Calculated properties

Crystal; Space group; Functional; Net magnetic moment [μB/atom]
LiCo₈O₁₆; P1; r2SCAN+U; 0.04